crystal, system, functional, remark, result
amorphous MoO3 with 4.1 OH per nm² (a model of molybdenum's native oxide), "reaction O-H* + Ru(EtCp)2 → O-Ru(EtCp)* + EtCpH (Ru(EtCp)2 = bis(ethylcyclopentadienyl)ruthenium) at a full inhibitor layer of aniline (bound by aniline + OH* → C6H6N* + H2O; 2.7 per nm²), 1.46 nm² cell, gas at 10 Pa", transition-state theory on optB88-vdW//r2SCAN+rVV10, "not checked against measurements; a higher saddle may lie on the way; a surface atom is drawn up, over an unknown barrier; no saddle was found; one patch of a glass that a learned potential made; the products lie above the transition state; with estimated vibrations", "log10 of the net turnover frequency in s⁻¹ at 150 °C, neglecting competing reactions -11.0; log10 of the net turnover frequency in s⁻¹ at 250 °C, neglecting competing reactions -7.8; log10 of the net turnover frequency in s⁻¹ at 350 °C, neglecting competing reactions -5.9"
bare TiN(100), "reaction MoF6 → MoF5* + F* at a full inhibitor layer of acetic acid (bound by AcOH → C2H3O2* + ½ H2; 5.6 per nm²), 1.78 nm² cell, gas at 10 Pa", transition-state theory on rev-vdW-DF2//r2SCAN+rVV10, "not checked against measurements; each molecule is taken to wait as the bound ion; from a constrained structure, not a true saddle; other bonds change too; the inhibitors move aside, over an unknown barrier; the top may be a constrained point on the way into the layer; with estimated vibrations", "log kb (base 10, backward reaction, s⁻¹) at 400 °C 1.0"
bare Ru(0001) slab, "bis(ethylcyclopentadienyl)ruthenium adsorbed on a full inhibitor layer of (tert-butyl)(dimethylamino)dimethylsilane (bound by SiMe2(tBu)(NMe2) → SiC8H20N* + ½ H2; 1.9 per nm²), less one molecule per cell,, lateral cell area 1.57 nm², under 10 Pa of gas", transition-state theory on rev-vdW-DF2//r2SCAN+rVV10, "not checked against measurements; the inhibitors move aside, over an unknown barrier; with estimated vibrations", "log10 θeq of the intact molecule at 250 °C, neglecting reactions 0.0"
amorphous Si3N4 with 4.3 NH2 and 4.3 NH per nm², "reaction N-H* + Ir(MeCp)(chd) → N-Ir(MeCp)(chd·H)* (Ir(MeCp)(chd) = (1,3-cyclohexadiene)(methylcyclopentadienyl)iridium), 1.16 nm² cell", rev-vdW-DF2//r2SCAN+rVV10, not checked against measurements; its edge-sharing tetrahedra may be unusually reactive; one patch of a glass that a learned potential made; the slab has a lower form, "ΔE_rxn (separated reactants → adsorbed products, surface annealed) 0.13 eV"
bare Mo(110) slab, "reaction Mo(cht)(CO)3 → Mo(cht)(CO)2* + CO* (Mo(cht)(CO)3 = tricarbonyl(cycloheptatriene)molybdenum) at a full inhibitor layer of acetic acid (bound by AcOH → C2H3O* + O* + ½ H2; 3.9 per nm²), less one molecule per cell,, in-plane cell area 1.54 nm²", optB88-vdW//r2SCAN+rVV10, not checked against measurements, energy change of reaction from isolated reactants to adsorbed products -1.50 eV
"H-covered Co(0001) (1 ML, fcc sites)", "tricarbonyl(trimethylenemethane)ruthenium adsorbed, in-plane cell area 0.84 nm²", r2SCAN+rVV10, -, shortest H_mol···H_surf contact 2.35 Å; net Bader charge on the adsorbed molecule -0.03 e
Ge(100)-(2×1) with H-Ge-Ge-H surface dimers (one H per dimer atom), "reaction Ge-H* + MoCl5 → Ge-MoCl4* + HCl, in-plane cell area 1.28 nm²", r2SCAN+rVV10, -, H–Cl separation at the saddle point for the bond that forms 1.56 Å; Mo–Ge separation at the saddle point for the bond that forms 2.79 Å; Ge–H separation at the saddle point for the bond that breaks 1.92 Å; Mo–Cl separation at the saddle point for the bond that breaks 2.57 Å; TS imaginary frequency (lower bound) 331 1/cm; zero-point correction to the TS energy referenced to the separated reactants -0.07 eV
"methylated amorphous SiO2 (a model of SiOCH), with 2.8 Si-CH3 and 1.4 OH per nm², carrying the product of O-H* + Mo(cht)(CO)3 → O-Mo(CO)3(cht·H)*", "reaction Mo(CO)3(cht·H)* + H2 → MoH(CO)3(cht·H)* + H* (with that H on an atom that held the fragment), lateral cell area 1.45 nm², under 10 Pa of gas", transition-state theory on r2SCAN+rVV10, not checked against measurements; a higher saddle may lie on the way; one patch of a glass that a learned potential made; the precursor's own reaction is doubtful; the slab may have a lower form; with estimated vibrations, "log10 of the pre-exponential factor for the reaction from the adsorbed state in s⁻¹ at 250 °C 10.0; log10 of the surface reaction rate constant relative to the adsorbed state, k in s⁻¹, T = 250 °C 0.4"
OH-functionalized 4H-SiC(0001) with one group on each top-layer Si atom, "reaction Ru(dmbd)(CO)3 → Ru(dmbd)(CO)2* + CO (Ru(dmbd)(CO)3 = tricarbonyl(2,3-dimethylbutadiene)ruthenium), lateral cell area 0.98 nm², under 10 Pa of gas", transition-state theory on HSE06-D3(BJ)//r2SCAN+rVV10, "r2SCAN+rVV10 missed its lab check on sticking probabilities; from a constrained structure, not a true saddle; on the hexagonally stacked one of this polytype's two terraces; with estimated vibrations", "log10 of the net turnover frequency in s⁻¹ at 150 °C, neglecting competing reactions -21.9; log10 of the net turnover frequency in s⁻¹ at 250 °C, neglecting competing reactions -18.3; log10 of the net turnover frequency in s⁻¹ at 350 °C, neglecting competing reactions -15.8; log10 of the net turnover frequency in s⁻¹ at 450 °C, neglecting competing reactions -14.0"
bare W(110), "reaction HfCp(NMe2)3 → Hf(C5H5)(NMe2)2* + NMe2* (HfCp(NMe2)3 = (cyclopentadienyl)tris(dimethylamido)hafnium) at a full inhibitor layer of butanethiol (bound by BuSH → C4H9S* + ½ H2; 6.1 per nm²), 1.48 nm² cell, gas at 10 Pa", transition-state theory on rev-vdW-DF2//r2SCAN+rVV10, "not checked against measurements; from a constrained structure, not a true saddle; with estimated vibrations", "log10 of the surface reaction rate constant relative to the adsorbed state, k in s⁻¹, T = 250 °C -84.7"
hexagonal La₂O₃(0001) surface with a hydroxyl density of 10.0 OH/nm², "reaction O-H* + Hf(NMe2)4 → O-Hf(NMe2)3* + HNMe2 (Hf(NMe2)4 = tetrakis(dimethylamido)hafnium), lateral cell area 1.20 nm², under 10 Pa of gas", transition-state theory on ωB97M-V//r2SCAN+rVV10, "r2SCAN+rVV10 missed its lab check on sticking probabilities; a lower path may exist; includes a rearrangement of the surface; other bonds change too; the slab has a lower form; the surface has many forms, and lower ones may exist", "kB T² d ln k/dT for the reaction from the adsorbed state at 250 °C 0.40 eV; log10 of the surface reaction rate constant relative to the adsorbed state, k in s⁻¹, T = 250 °C 9.1"
amorphous HfO2 with 6.7 OH per nm², "reaction O-H* + Hf(NMe2)4 → O-Hf(NMe2)3* + HNMe2 (Hf(NMe2)4 = tetrakis(dimethylamido)hafnium) at a full inhibitor layer of 1,2-ethanedithiol (bound by ethanedithiol + OH* → C2H5S2* + H2O; 3.3 per nm²), 1.19 nm² cell", r2SCAN+rVV10, "not checked against measurements; a surface atom is drawn up, over an unknown barrier; one patch of a glass that a learned potential made", energy change of reaction from isolated reactants to adsorbed products -0.90 eV; overall energy change of reaction from isolated reactants to isolated products -0.11 eV
"disordered RuO2 layer on Ru(0001), with 3.8 OH per nm² (a model of ruthenium's native oxide), carrying the product of O-H* + MoO2Br2 → O-MoO2Br* + HBr", "H2 adsorbed, 1.57 nm² cell, gas at 10 Pa", transition-state theory on r2SCAN+rVV10, not checked against measurements; one patch of a glass that a learned potential made, "log10 θeq of the intact molecule at 250 °C, neglecting reactions -7.5"
"bare cubic TaN(100), distorted", "reaction Hf(NEtMe)4 → C12H31HfN4* + H* (by C-H scission, with the H going to the surface's N; Hf(NEtMe)4 = tetrakis(ethylmethylamido)hafnium), in-plane cell area 1.54 nm²", optB88-vdW//r2SCAN+rVV10, r2SCAN+rVV10 missed its lab check on barriers; a structure isn't fully relaxed; its electronic state is in doubt; the ideal slab's distortion is peculiar to this cell, "ETS − EIS, with the adsorbed state as initial state (IS) 1.05 eV; ETS relative to the separated reactants -2.38 eV"
2×1 reconstruction of Si(100) with one NH₂ and one H coadsorbed on each dimer and NH₂ at the same end of every dimer in a row, "reaction Ru(tmm)(CO)3 → Ru(tmm)(CO)2* + CO (Ru(tmm)(CO)3 = tricarbonyl(trimethylenemethane)ruthenium), in-plane cell area 1.18 nm²", optB88-vdW//r2SCAN+rVV10, not checked against measurements, energy change of reaction from isolated reactants to adsorbed products 0.23 eV; overall energy change of reaction from isolated reactants to isolated products 0.47 eV; energy cost of desorbing the volatile by-product 0.24 eV
bare NiAl(110), "reaction Hf(MeCp)2Me(OMe) → Hf(MeCp)2Me* + OMe* (Hf(MeCp)2Me(OMe) = methoxo(methyl)bis(methylcyclopentadienyl)hafnium), 0.92 nm² cell", r2SCAN+rVV10, not checked against measurements, "ΔE_rxn (separated reactants → adsorbed products, surface annealed) -0.51 eV"
bare Cu(111) slab, "reaction Hf(MeCp)2Me2 → Hf(MeCp)2Me* + Me* (Hf(MeCp)2Me2 = dimethylbis(methylcyclopentadienyl)hafnium), lateral cell area 1.48 nm², under 10 Pa of gas", transition-state theory on optB88-vdW//r2SCAN+rVV10, "r2SCAN+rVV10 missed its lab check on sticking probabilities; the product can fall back, so it assumes a further step that takes 1 s", "log10 of the net turnover frequency in s⁻¹ at 150 °C, neglecting competing reactions -5.8; log10 of the net turnover frequency in s⁻¹ at 250 °C, neglecting competing reactions -7.4; log10 of the net turnover frequency in s⁻¹ at 350 °C, neglecting competing reactions -8.4; log10 of the net turnover frequency in s⁻¹ at 450 °C, neglecting competing reactions -9.2"
"Al₂O₃ (amorphous, 7.2 surface F per nm²)", "reaction Ru(dmbd)(CO)3 → Ru(dmbd)(CO)2* + CO (Ru(dmbd)(CO)3 = tricarbonyl(2,3-dimethylbutadiene)ruthenium), lateral cell area 1.11 nm², under 10 Pa of gas", transition-state theory on rev-vdW-DF2//r2SCAN+rVV10, this method missed its lab check on sticking probabilities; one patch of a glass that a learned potential made; the slab has a lower form, "kB T² d ln k/dT for the reaction from the adsorbed state at 250 °C 1.52 eV; log10 of the surface reaction rate constant relative to the adsorbed state, k in s⁻¹, T = 250 °C -0.9; log kb (base 10, backward reaction, s⁻¹) at 250 °C 10.8; lg of the reactive collision probability at the surface at 250 °C -10.3"
wurtzite CoO(0001) with 5.7 bridging OH per nm² (a model of cobalt's native oxide), "reaction Ru(tmm)(CO)3 → C7H5O3Ru* + H* (by C-H scission, and then H2O leaves to the gas; Ru(tmm)(CO)3 = tricarbonyl(trimethylenemethane)ruthenium) at a full inhibitor layer of ethanol (bound by EtOH + OH* → C2H5O* + H2O; 5.7 per nm²), less one molecule per cell,, 1.40 nm² cell", optB88-vdW//r2SCAN+rVV10, "not checked against measurements; from a constrained structure, not a true saddle; the inhibitors move aside, over an unknown barrier; this method nearly closes the oxide's gap", "ETS relative to the separated reactants 1.61 eV; ETS − EIS, with the adsorbed state as initial state (IS) 2.10 eV; inhibitor-induced shift in transition-state energy (inhibited minus uninhibited surface, each at its best site) 1.41 eV"